Calculated properties

We ran TPSS on an In-on-Zn substitution in CuZnS2 (P-4m2, no. 115) (25% In) (remark: doubtful) and found that its density of states N(E) averaged over approximately E_F ± 0.4 eV is 0.544 states/eV per atom.